DFT results

[HSE06] Ca2ZnO3 (Immm), V_{O}^0 center (site 1 of 2), 30-atom cell: average displacement of first-nearest-neighbor atoms away from the defect site = 0.021 Å, maximum host-atom displacement = 0.253 Å
[r2SCAN] CoPt2Cu2 (R-3m), (10-11) facet, 4.6 Å film: surface energy γ = 1.89 J/m2
[AK13] Na3VF6 (P21/c): calculated largest spacing between adjacent energy levels near the Fermi level = 3.650 eV, calculated E_LUMO − E_HOMO = 1.231 eV
[r2SCAN] Y2RuIr3Si4 (P-4m2), Ge_{Si} center (site 2 of 3), 1 in 16: lattice parameter a = 4.165 Å, cell length c = 9.601 Å, mean distance between the dopant and its 4 nearest neighbours = 2.456 Å, relative variation of the volume per atom = 0.392 %
[r2SCAN] BaPd2AsSb (Fmmm): average volume per atom = 23.0 Å^3/atom
[rVV10] ZnIn2Se4 (P3m1): calculated bandgap = 0.00 eV [expt.: ZnIn2Se4 (thiogallate, I-4): band gap 1.74 eV (300 K, indirect, optical)]
[MACE-MPA-0 (machine-learned potential)] marcasite-type NiSe2, (100) facet, 4.8 Å film: surface energy γ = 0.69 J/m2
[r2SCAN] VNi (P4/nmm), (100) surface, 8.8 Å film: electron work function = 4.09 eV
[PBEsol] Ca2Au3Zn6 (P31m), Au_{i}^0 center, 33-atom cell, from the pure elements: energy of formation = 0.00 eV
[BEEF-vdW] Ta6FeIr (Pm-3): DOS within ~0.4 eV of EF = 0.653 states/eV per atom
[HSE06] Y3In3TiS8 (R-3m), neutral H interstitial, 30-atom cell: calculated largest spacing between adjacent energy levels near the Fermi level = 0.484 eV, calculated E_LUMO − E_HOMO = 0.000 eV
[HSE06] Ru2Co2CuAl5 (P4/mmm), (101) facet, 11.6 Å film: DOS within ~0.2 eV of EF = 0.201 states/eV per atom, maximum local spin moment = 1.998 μ_B